First-principles data

Q: What does r²SCAN+rVV10 give for a configurationally random alloy of Pb0.371Zn0.629Te (space group F-43m) (remark: The cell didn't keep the structure that is given, since its atoms moved up to 1.3 Å from their sites and it was strained by 11%, so its values are those of a distorted form)?
A: The atomic volume is 32 Å³/atom.

Task: estimate the r²SCAN+U result for LiMnFeF6(11-20) surface (space group P321) (terminated by half a plane of F, with Li2F2 beneath, from the bulk band edges).
Answer: electron affinity χ 5.3 eV

Q: What does r²SCAN on a learned potential's paths give for beryllium vacancy migration in Be2Ge2AsP3 (space group C2) (ion charge: 2, path: the easiest that leads in all three directions)?
A: The migration energy for three-dimensional diffusion is 2.29 eV.

Task: estimate the DFT-r2SCAN result for the (100) surface of Ga2Ti7O6 (space group C2/m) (ending in O over Ti).
Answer: work function Φ 3.5 eV

Q: What does r²SCAN with HSE06 band edges give for the zinc vacancy (V(Zn)) in ZnRh2Se4 (space group Fd-3m) (in the growth that favours it most) (remark: further charges may be stable)?
A: The defect formation energy at mid-gap is 0.78 eV.

Q: What does DFT-HSE06 give for a scandium–carbon defect pair (Sc(Zr)–C(O)) in monoclinic zirconia?
A: The metastable E(5+/4+) - E_VBM is 3.27 eV, the metastable E_CBM - E(5+/4+) is 1.94 eV, the metastable E(2+/+) - E_VBM is 3.10 eV, the metastable E_CBM - E(2+/+) is 2.11 eV, the metastable E(+/0) - E_VBM is 3.39 eV and the metastable E_CBM - E(+/0) is 1.82 eV.

Task: estimate the DFT-r2SCAN result for the (11-1) surface of SrRuO3 (space group P21/m) (ending in O over O).
Answer: surface formation energy 1.2 J/m2

Task: estimate the r²SCAN with HSE06 band edges result for interstitial H in SrLuCuS3 (space group Cmcm).
Answer: E(+/-) - E_VBM 1.71 eV and E_CBM - E(+/-) 0.56 eV